First-principles data

compound	space group	system	method	remark	result
CSi	F-43m	As_Si at the ESF on the (111) plane, charge state +1	r2SCAN meta-GGA	not checked against measurements	dopant segregation energy at the site closest to the fault plane, taken from the side of the polar fault with the lower dopant energy, negative values meaning segregation is favored 0.168 eV; minimum segregation energy over sites near the planar fault, for the side of the polar fault on which the defect has the lower energy, negative if bound to the fault 0.036 eV
Ru	P6_3/mmc	W substituting for Ru at the unstable stacking fault for 1/3[-12-10] slip on (10-10)	r2SCAN meta-GGA	not checked against measurements; the reference site may not be converged	segregation energy at the site closest to the fault plane (negative = bound) -0.230 eV
Cu	Fm-3m	As_Cu at the ESF on the (111) plane	r2SCAN meta-GGA	not checked against measurements	segregation energy at the site closest to the fault plane (negative = bound) -0.132 eV